DFT results

RhSbO₄ (P2₁/c) | SevenNet-l3i5 (machine-learned potential) | bulk modulus: 205 GPa